Simulation summary

At the DFT-PBEsol level, TaRu5 (Cmmm) shows a DOS near EF (about ±0.2 eV) of 0.996 states/eV per atom, a Hill shear modulus of 147.8 GPa, a VRH-averaged elastic modulus E of 382.8 GPa, a Poisson's ratio νH in the Hill approximation of 0.295, a polycrystalline P-wave velocity of 6.135 km s⁻¹ and a transverse sound velocity vt of the polycrystalline aggregate of 3.308 km s⁻¹.